[PBEsol on r2SCAN geometries] Cl-passivated Si(100)-2×1 (one Cl on every dimer atom) after Cl-to-F exchange at an areal density of 0.8 nm⁻², recoil ejection of F from the surface, F atom 0.44 Å below the topmost atom, with 1 F-Si bond to the surface, recoil along the outward surface normal, 1.18 nm² cell, 0 K (remark: the same calculation in r2SCAN missed its lab check on differences between elements' cohesive energies): neutral F removal energy at frozen geometry = 6.11 eV
[r2SCAN meta-GGA] α-cristobalite SiO2(101) with 4.9 single silanols per nm², then modified (added HCl: 0.6 per nm²), recoil ejection of Cl from the surface, Cl atom 1.59 Å below the topmost atom, with 1 Cl-Si bond to the surface, recoil along the outward surface normal, 1.63 nm² cell, 0 K (remark: not checked against measurements): neutral Cl removal energy at frozen geometry = 5.06 eV
[r2SCAN meta-GGA] clean Cu(110) surface after addition of 1.4 Cl/nm², recoil ejection of CuCl from the surface, kick along the outward normal to the group CuCl as a whole with ligands that it shared with its neighbours, which has 7 Cu-Cu and 1 Cl-Cu bonds to the surface and whose Cu lies 1.83 Å below the highest atom, 0.72 nm² cell at 0 K (remark: this method missed its lab check on differences between elements' cohesive energies): unrelaxed removal energy of neutral CuCl (all atoms fixed) = 4.36 eV
[r2SCAN+rVV10 on r2SCAN geometries] Si0.5Ge0.5(100)-(2×1), with one H on each dimer atom, then modified (H replaced by F: 3.3 per nm²), recoil ejection of F from the surface, momentum imparted along the outward normal to the topmost atom, F, held to the surface by 1 F-Si bond, 1.22 nm² surface cell at 0 K (remark: not checked against measurements): neutral F removal energy at frozen geometry = 5.87 eV
[r2SCAN+rVV10 on r2SCAN geometries] β-Si3N4(0001) with 6.0 F and 6.0 NH per nm², recoil ejection of H from the surface, kick along the outward normal to the H atom, which has 1 H-N bond to the surface and lies 0.45 Å below the highest atom, 1.50 nm² cell at 0 K (remark: not checked against measurements): neutral H removal energy at frozen geometry = 5.05 eV